First-principles data

At the one-shot HSE06 on r2SCAN+rVV10 orbitals and geometries level, a free-standing (111) slab of monoclinic (P21/c) Hf₀.₅Zr₀.₅O₂ with 3 cation layers (hafnium and zirconium occupying alternate planes, 4 H₂O added to each face of the 49 Å² cell) (remark: the same calculation in r2SCAN+rVV10 missed its lab check) shows a γ_surf (mean of both faces, relative to the crystal and free H2O at 0 K) of -0.1 J/m2 and an adsorption energy per H₂O relative to the bare film (negative if favorable) of -1.034 eV.

According to HSE06 on r2SCAN geometries, an O atom (bonded to 2 Ga and 1 Zn; to 1 In and 2 Ga without the defect; 1.82 Å from the defect) at interstitial H (charge +1; as a hydroxyl; nearest metals In at 2.5 Å, Ga at 2.7 Å, In at 2.7 Å, In at 2.9 Å and Ga at 2.9 Å) in amorphous 2:1:2 indium-gallium-zinc oxide (remark: such values missed their lab check; a learned potential made the glass) has a ¹⁷O quadrupolar coupling constant C_Q of 2.52 MHz.